pristine Co(0001), surface Co atom (bonded to H and 9 Co, and to B of the adsorbate; 0.1 Å above the adsorbate-free surface's top heavy atom; one of 2 alike) beside the adsorbed product of the step BH3 → BH2* + H*, areal coverage of 1.19 per square nanometer / r2SCAN+rVV10 (remark: the product may have lower forms) / internuclear distance of the cobalt-hydrogen bond 1.74 Å / minimum Co–Co bond length 2.44 Å / longest Co–Co bond length 2.50 Å / Co(surface)-B(adsorbate) bond distance 2.13 Å